Simulation summary

crystal	system	theory	remark	result
oxygen vacancy with incorporated hydrogen near the interface between amorphous HfO<sub>2</sub> and the amorphous Al<sub>2</sub>O<sub>3</sub> beneath it	0.9 Å into the amorphous Al2O3 from interface 1	DFT-HSE06	one site in one model; the passivant doesn't stay bonded at the defect; a nearby site is lower; a lower state of another sort isn't counted; includes a wider rearrangement of the stack; its depth differs with its charge; this method missed its lab check	thermodynamic transition level ε(+3/+1) relative to the valence band maximum of amorphous HfO<sub>2</sub> 2.53 eV
alpha-aluminum oxide	hafnium-on-aluminum substitution adjacent to a vacant aluminum site, charge -3, spin 1/2, about C1 symmetry, nucleus: O with 3 Al at 1.84 to 1.91 Å and 1 Hf at 2.11 Å, 2.11 Å from the atom with the most spin	r2SCAN on HSE06 geometries	in a test radical the isotropic part was over 25% off the all-electron value	isotropic part of the ¹⁷O hyperfine tensor -3.88 MHz; ¹⁷O anisotropic hfi parameter (A∥ − a)/2 -5.76 MHz